optB88-vdW predicts that AsSbSeTe₂ in R3m, No. 160 (remark: doubtful: the gap is so narrow that the bands may be crossed or inverted) has a theoretical smallest direct gap of 0.137 eV.